Calculated properties

formula, symmetry, system, functional, volume [Å³/atom]
InScZnO4, R3m, +2% biaxial strain in the (0001) plane, DFT-PBEsol, 12.8